{"compound": "In vacancy close to the interface between Al2O3 and the In-terminated InP(001) surface", "system": "6.5 Å into the InP from interface 1, the upper cation-terminated (001) face of InP against Al2O3, at a site bonded to 4 P", "method": "HSE06", "remark": "one site in one model; a metastable level; this method missed its lab check", "(-2/-3) charge transition level above the VBM of InP [eV]": 1.02, "E_C − E_t (-2/-3, InP) [eV]": 0.30, "defect level (-2/-3) above E_V of a-Al2O3 [eV]": 2.79, "thermodynamic transition level (-2/-3), energy below the conduction band minimum of amorphous Al2O3 [eV]": 2.64}